- (AsH3)(H2S)7(As4S4)4 [P1]: r2SCAN+rVV10 lightest principal electron mass 1.09 mₑ, largest principal value of the conduction-band effective mass tensor 10.25 mₑ, vertical energy gap from the conduction band edge to the next band up 0.14 eV, smallest splitting between the lowest and next conduction bands near the conduction band minimum 0.04 eV, energy separation between the CBM and the opposite-spin conduction band edge 0.00 eV, hole effective mass in the lightest direction 1.42 mₑ
- LaNiSnH2 (0001) surface [P6_3/mmc, hexagonal], spin-paired calculation: r²SCAN surface energy per unit area 1.31 J m⁻²